Calculated properties

Formula	Space group	System	Theory	Remark	Result
4H-SiC	P63mc	Be–Ge complex (BeSi–GeSi), 4H polytype, charge -1, spin 1/2, on the hexagonal site of Si and the hexagonal site of Si, about C1 symmetry, nucleus: Si with 4 C at 1.86 to 1.90 Å, 1.86 Å from the atom with the most spin	hybrid DFT (HSE06)	the isotropic part lacks core polarization	²⁹Si isotropic hyperfine coupling constant 28.4 MHz; ²⁹Si dipolar hyperfine coupling T (A∥ = a_iso + 2T) -1.37 MHz
TaSi2	P6222	interstitial In	optB86b-vdW on r2SCAN geometries	not checked against measurements; it pushes an atom of Si off its site	dissolution energy of In, referenced to bulk In 5.62 eV
chlorinated α-Al2O3(0001) surface with 5.1 nm⁻² terminal Cl and 5.1 nm⁻² bridging OH	-	C atom (in C9H24HfN3; bonded to 3 H and N; one of 3 alike) of the adsorbed product of the step O-H* + Hf(NEtMe)4 → O-Hf(NEtMe)3* + HNEtMe, θ = 0.73 nm⁻²	r2SCAN+rVV10	the product may have lower forms	length of the C–H bond 1.09 angstrom; length of the C–N bond 1.48 angstrom; z coordinate relative to the highest non-hydrogen atom of the slab without adsorbate -0.1 angstrom
beta-Si3N4	P63/m	Hf–O complex (Hf_Si–O_i), total magnetic moment 1 μB for q = -1 and 0 μB for q = -2, metastable configuration at q = -2	DD-r2SCAN	one charge is never the lowest (negative U); such barriers missed their lab check, and real ones can be far lower	classical electron capture barrier at charge -1 from the configuration coordinate diagram 0.81 eV; Eb (Marcus), electron capture, q = -1 1.17 eV; Marcus hole-capture barrier, q = -2 0.36 eV
bare Al(111) surface	-	Cl atom (bonded to Ta; Cl-Ta 2.43 Å) of intact adsorbed TaCl5, θ = 0.91 nm⁻²	RPBE ΔSCF on r2SCAN+rVV10 geometries	not checked against measurements	ΔEB(Cl 2p3/2) + Φ(adsorbate-free surface), relative to the average over 5 Cl bonded to Ta in gaseous TaCl5 -3.67 eV
conversion of adsorbed CH3CH2I to adsorbed CH2CH2I plus adsorbed hydrogen on Ru(0001) covered beforehand by 2.9 TMM per nm²	-	1.02 nm² cell, tmm: trimethylenemethane	optB88-vdW//rev-vdW-DF2	the same calculation in rev-vdW-DF2 missed its lab check on clean surfaces' barriers; it binds differently on the clean surface; the clean surface's value is doubtful; further bonds break past the saddle	change in transition-state energy from the clean surface, with both energies relative to the gas 1.97 eV
N_O centre near the interface of Al2O3-capped GaN(0001)	-	4.6 Å into amorphous Al2O3 from interface 2 (N face, (000-1), of GaN), site bonded to 3 Al	hybrid DFT (HSE06)	one site in one model; shallow levels aren't counted	stable charge state q at EF = EV (GaN) 1 e; lowest-energy charge state with the Fermi level at the GaN CBM -1 e
perovskite cell of 8 BaTiO3 units with co-substitution of 2 Ba by Ca and 2 Ti by Hf	-	Cm (No. 8), single SQS cell at zero stress, a ≤ b ≤ c in the pseudocubic setting	DFT (LDA)	not checked against measurements; the cell is polar, so this may be a frozen ferroelectric's response; includes local shifts around the defects	point-charge polarization with formal ionic charges 28.5 μC/cm²
amorphous GaZnO_x (Ga/Zn = 1/1)	-	Zn atom (bonded to 4 O; 2.93 Å from the defect) at interstitial H (charge -1; as a hydroxyl; nearest metals Zn at 2.5 Å, Ga at 2.6 Å, Ga at 2.6 Å, Zn at 2.7 Å and Zn at 2.9 Å)	DFT (r2SCAN)	such values missed their lab check; a learned potential made the glass; metals trap two of the electrons	zinc-67 quadrupolar coupling C_Q -20.1 MHz; EFG tensor asymmetry 0.86
PtAl2	Fm-3m	C in an interstitial position (C_i), host Pt forced off its site and replaced there by C, exposed to 1 bar CH4 + 1 bar H2, compound formation suppressed	RPBE on rescaled r2SCAN geometries	not checked against measurements; the lowest interstitial has a host atom off its site, which may take a high barrier to reach; in the undisturbed crystal it would dissolve less, bind to vacancies more strongly and perhaps move faster	common logarithm of the equilibrium C-to-host atom ratio in solid solution at 100 °C -38.3; common logarithm of the equilibrium C-to-host atom ratio in solid solution at 400 °C -18.2; common logarithm of the equilibrium C-to-host atom ratio in solid solution at 800 °C -8.6
ZnTe (F-43m) with Cu on 6.25% of the Zn sites (1.1×10²¹ cm⁻³)	-	periodic array of neutral dopants, at the undoped r2SCAN+rVV10 lattice, no spin-orbit coupling	DFT (r2SCAN)	not checked against measurements	change in energy with doping of the lowest level arising from valence band edge splitting -0.612 eV; spectral weight w of the lowest-lying state split from the VB edge 10 %; energy of the second-lowest VBM-derived level in the doped crystal relative to the undoped VBM 0.212 eV; share of the valence-band-edge spectral weight in the second-lowest split level 88 %
Si(111) bearing one H on each top Si atom, 7.8 per nm² of these then exchanged for F	-	one impact of a neutral 25 eV Ar atom, normal incidence, aimed 0.1 Å from the highest Si atom, on a line passing 0.10 Å from an F 1.6 Å above the top and 0.10 Å from an Si at the top, slab at 0 K, depths below the host's highest atom, negative above it	r2SCAN molecular dynamics	one trajectory, not a mean	potential energy gain after 91.9 fs 14.93 eV; potential energy gain after 132.7 fs 15.16 eV; potential energy gain after 174.7 fs 12.20 eV; potential energy gain after 216.7 fs 12.13 eV; potential energy gain after 258.7 fs 11.36 eV; potential energy gain after 300.7 fs 11.04 eV
amorphous InZnO_x (In/Zn = 1/5)	-	O atom (bonded to 1 In and 3 Zn; 3.07 Å from the defect) at an O vacancy holding one H (charge -1; as H on metal; the missing O was bonded to 4 Zn; nearest metals Zn at 1.7 Å, Zn at 1.8 Å, Zn at 1.9 Å, Zn at 2.1 Å and Zn at 3.2 Å)	HSE06 on r2SCAN geometries	such values missed their lab check; a learned potential made the glass; it may ionize in a larger cell; metals trap two of the electrons, and in HSE06 such forms are almost never as stable as charge +1; the sign means little, as η is near 1	¹⁷O quadrupole coupling C_Q (eQV_zz/h) 1.43 MHz
unsupported 6-cation-layer slab model of the (100) surface of cubic fluorite CeO2 (Fm-3m)	-	surface excess of 1 O per 29 Å² on each side, as peroxo species	r2SCAN+rVV10	not checked against measurements; the k-mesh can miss a band edge	electron affinity from the bulk CBM, averaged over both surfaces 5.68 eV
the aqueous cleavage of the Si-N bond of SiF3-NHSi(NH2)3 (a cluster model of silicon nitride) by acid hydrolysis with H3O⁺	-	3 further explicit waters, etchant at 1 mol/L, associative path	r2SCAN-D4/SMD//B3LYP-D4	this method missed its lab check; in ωB97M-V/SMD it lies below a neighboring minimum, so is no barrier from that side	G_rel of the 2nd TS (H transfer, 25 °C, reference: reactants at infinite separation) -36.6 kJ/mol
reaction AlH3(N(CH3)3)* → AlH2(N(CH3)3)* + H* on Mo(110) precovered with 2.3 (Cp) per nm²	-	A = 1.75 nm²	rev-vdW-DF2	this method missed its lab check on clean surfaces' barriers	transition-state energy referenced to the vapour-phase reactant -3.15 eV